Calculated properties

formula  space group  system  functional  remark  result  experimental value
CoLi4O4  P-1  -  r2SCAN  -  calculated VBM–CBM gap 1.3 eV  -
orthorhombic ZnSnN2  Pna21  -  HSE06  -  calculated smallest valence-to-conduction band separation at the same k-point 1.41 eV; ρ 6.54 g/cm³; formation energy with respect to competing phases 26 meV per atom  -
CuPt-ordered In2SbAs  R3m  -  r2SCAN  -  net magnetic moment μ 0.0 μ_B/atom  -
Ru3Ti3Ge2Si  P-62m  -  r2SCAN  -  ρ 7.85 g/cm³; E_coh 5.83 eV per atom; density of states at the Fermi level 0.625 per eV per atom  -
IrFeMgS4  Imma  -  r2SCAN  -  E_form -0.8 eV per atom  -
Zr5AsP  Cc  -  r2SCAN  -  net magnetic moment μ 0.0 μ_B/atom  -
Ni3Na7O10  C2/m  -  r2SCAN+U  -  net magnetic moment μ 0.1 μ_B/atom  -
Ir7Lu4Ge6  Im-3m  -  r2SCAN  -  ρ 14.55 g/cm³; formation energy with respect to competing phases -132 meV per atom; E_coh 6.26 eV per atom; density of states at the Fermi level 0.29 per eV per atom  -
Fe2BaSi2O8  P321  -  r2SCAN+U  -  calculated VBM–CBM gap 3.5 eV  -
PbF3  P1  -  r2SCAN  -  calculated smallest valence-to-conduction band separation at the same k-point 3.81 eV  -
lutetium monogermanide  Pnma  -  r2SCAN  -  net magnetic moment μ 0.0 μ_B/atom  -
Ge2VO6  P4_2/mnm  transition: Néel  r2SCAN+U linear response, Monte Carlo  -  Néel temperature from linear-response theory 22 K  -
potassium hexachlorotechnetate  Fm-3m  double counting: following, kelvin: 600  PBEsol+DMFT at 600 K, paramagnetic  -  DMFT long-time local moment along one axis in the paramagnetic state, maximum over sites 2.7 μ_B; maximum DMFT instantaneous local moment √⟨m_z²⟩ 2.98 μ_B  -
elpasolite CuNaK2F6  -  -  r2SCAN  -  net magnetic moment μ 0.0 μ_B/atom  -
Ag3Sb  Cmcm  -  PBEsol  -  ρ 9.63 g/cm³; density of states at the Fermi level 0.35 per eV per atom  Ag3Sb (dyscrasite, Pmm2): density 9.71 g/cm³ (measured specific gravity)
KLiN2  P42/mmc  -  PBE  -  ρ 1.83 g/cm³; formation energy with respect to competing phases 216 meV per atom; E_coh 3.24 eV per atom; density of states at the Fermi level 0.50 per eV per atom  -
NiDyO3  P2_1/c  -  a test of r2SCAN+U's magnetic order (no splitting calculated)  -  average altermagnetic spin splitting (HSE06) 0.000 eV  -
palladium  Fm-3m  spin-paired calculation  PBE  -  incompressibility 169 GPa  Pd (cubic, Fm-3m): bulk modulus 193.06 GPa (298 K)
InRbH  R-3m  -  HSE06  -  net magnetic moment μ 0.0 μ_B/atom  -
Y2Hf4O11  C2  -  PBE  -  cell volume per atom 12 A^3/atom  -
VTiCl2F4  P1  -  r2SCAN+U  -  net magnetic moment μ 0.4 μ_B/atom  -
ScNiBeN  P4/nmm  -  PBE  -  elastic shear modulus 86 GPa; Young's modulus 218 GPa  -
HfFe2MnO6  R3  -  r2SCAN+U  -  maximum on-site magnetic moment 4.16 μ_B; volume magnetization μ0M 0.53 T; magnetic energy difference ΔE = E_other − EFM (lowest-energy other order) -158.1 meV per magnetic atom  -
Os3U2Si  P6_3/mmc  -  r2SCAN  the magnetic order is undecided  net magnetic moment μ 0.4 μ_B/atom  -